Calculated properties

Within PBEsol, MgHg3Se3Te in #25 is found to have a V/N of 23.7 Å³ per atom. Within r2SCAN, YNiSn2 in #63 is found to have a V/N of 21.9 Å³ per atom.